crystal; system; method; remark; binding energy E_b of the tungsten 4f7/2 level with respect to the Fermi energy after calibration to one experimental line [eV]; E_B(W 4f7/2) − E_B(substrate W 4f7/2) [eV]
bare W(110); "surface W atom (bonded to 10 W, and to C of the adsorbate; 0.1 Å above the adsorbate-free surface's top heavy atom; one of 3 alike) beside reacted AlMe2(OiPr) (split into C4H10AlO (on W) and CH3 (on W)), coverage 0.88 per nm²"; RPBE ΔSCF on r2SCAN+rVV10 geometries; "its lab check passed, but had no case like this; other products may be lower"; 31.26; -0.13